1. monoclinic ZrO2 (P2_1/c, No. 14), Cu substitutional on Zr, charge 0, spin 1/2, about C1 symmetry, nucleus: Zr with 7 O at 2.04 to 2.27 Å, 4.74 Å from the atom with the most spin: r2SCAN on HSE06 geometries (remark: hardly checked against measurements for such a metal; the isotropic part lacks core polarization; in a test radical the isotropic part was over 25% off the all-electron value) b(⁹¹Zr) (axial hf coupling, A∥ = a + 2b) -0.82 MHz
2. ordered Hf0.5Zr0.5O2 (Pc, No. 7), La substitutional on Zr, polar orthorhombic phase, Hf and Zr in alternate (001) planes, charge 0, spin 1/2, about C1 symmetry, nucleus: Zr with 7 O at 2.02 to 2.28 Å, 2.12 Å from the atom with the most spin: DD-PBE0 on HSE06 geometries (remark: a lower, rearranged state exists; the isotropic part lacks core polarization) b(⁹¹Zr) (axial hf coupling, A∥ = a + 2b) -0.83 MHz